{"formula": "FeCo₂Ni₃", "sg": "No. 99", "case": "(110) facet, 5.2 Å thick layer", "xc": "DFT (r2SCAN)", "average DOS within approximately ±0.2 eV of the Fermi level [states/eV per atom]": 0.878, "spin polarization near the Fermi level [%]": -68.96, "largest single-site spin moment (m_max) [μB]": 3.129}
{"formula": "CoNiSi₄", "sg": "No. 129", "case": "(100) facet, 7.5 Å thick layer", "xc": "DFT (PBEsol)", "surface energy per unit area [J/m²]": 1.7}
{"formula": "Bi₂InSbS₆", "sg": "No. 8", "case": "2D sheet, 2 layers thick", "xc": "PBE+D3(BJ)", "cleaving energy [J/m²]": 0.4}
{"formula": "rutile CrO2", "sg": "P42/mnm", "xc": "WC", "average DOS within approximately ±0.2 eV of the Fermi level [states/eV per atom]": 0.222, "spin polarization near the Fermi level [%]": 100, "largest single-site spin moment (m_max) [μB]": 2.045}